Calculated properties

According to G0W0@ωB97X-D3(BJ)//ωB97X-D3(BJ), gaseous Co(CO)(NO)(PF3) (name: carbonyl(nitrosyl)(trifluorophosphine)cobalt) (remark: not checked against measurements; spin-contaminated) has a binding energy of occupied level 13, counted from the highest, with levels of like energy grouped of 16.2 eV, a binding energy of occupied level 14, counted from the highest, with levels of like energy grouped of 16.2 eV, a binding energy of occupied level 15, counted from the highest, with levels of like energy grouped of 16.5 eV, a binding energy of occupied level 16, counted from the highest, with levels of like energy grouped of 16.5 eV, a binding energy of occupied level 17, counted from the highest, with levels of like energy grouped of 16.6 eV and a binding energy of occupied level 18, counted from the highest, with levels of like energy grouped of 17.2 eV. According to G0W0@ωB97X-D3(BJ)//ωB97X-D3(BJ), gaseous Si(CH2tBu)(OMe)3 (name: trimethoxy(neopentyl)silane) has a binding energy of occupied level 13, counted from the highest, with levels of like energy grouped of 15.8 eV, a binding energy of occupied level 14, counted from the highest, with levels of like energy grouped of 16.5 eV, a binding energy of occupied level 15, counted from the highest, with levels of like energy grouped of 17.5 eV and a binding energy of occupied level 16, counted from the highest, with levels of like energy grouped of 18.1 eV. At the G0W0@ωB97X-D3(BJ)//ωB97X-D3(BJ) level, gaseous WO2Cl2 (name: dichlorodioxotungsten) (remark: not checked against measurements) shows a binding energy of occupied level 13, counted from the highest, with levels of like energy grouped of 29.1 eV. At the G0W0@ωB97X-D3(BJ)//ωB97X-D3(BJ) level, gaseous Mo(tBu)Cl5 (name: (tert-butyl)pentachloromolybdenum) (remark: not checked against measurements) shows a binding energy of occupied level 13, counted from the highest, with levels of like energy grouped of 13.7 eV, a binding energy of occupied level 14, counted from the highest, with levels of like energy grouped of 13.8 eV, a binding energy of occupied level 15, counted from the highest, with levels of like energy grouped of 14.3 eV, a binding energy of occupied level 16, counted from the highest, with levels of like energy grouped of 14.7 eV, a binding energy of occupied level 17, counted from the highest, with levels of like energy grouped of 14.9 eV and a binding energy of occupied level 18, counted from the highest, with levels of like energy grouped of 16.1 eV. At the G0W0@ωB97X-D3(BJ)//ωB97X-D3(BJ) level, gaseous Ta(NMe2)2 (name: bis(dimethylamido)tantalum) (remark: not checked against measurements) shows a binding energy of occupied level 13, counted from the highest, with levels of like energy grouped of 16.2 eV, a binding energy of occupied level 14, counted from the highest, with levels of like energy grouped of 20.0 eV, a binding energy of occupied level 15, counted from the highest, with levels of like energy grouped of 23.0 eV and a binding energy of occupied level 16, counted from the highest, with levels of like energy grouped of 27.3 eV. According to G0W0@ωB97X-D3(BJ)//ωB97X-D3(BJ), gaseous Ti(NMe2)(OH) (name: (dimethylamido)(hydroxo)titanium) (remark: not checked against measurements) has a binding energy of occupied level 13, counted from the highest, with levels of like energy grouped of 22.9 eV, a binding energy of occupied level 14, counted from the highest, with levels of like energy grouped of 27.1 eV and a binding energy of occupied level 15, counted from the highest, with levels of like energy grouped of 29.3 eV.